Calculated properties

rev-vdW-DF2 run on SiBr3N(CH3)2* → SiBr2N(CH3)2* + Br* elementary reaction on Si-terminated ZrSi2 ((021) facet, axes c < a < b) finished: breaking Si-Br bond distance at the TS = 2.46 angstrom, imaginary frequency of the transition state (magnitude, rigid slab) = 75 cm-1, net Bader charge on the adsorbate in the activated complex = -0.40 e, ΔZPE‡ (forward) = -0.02 eV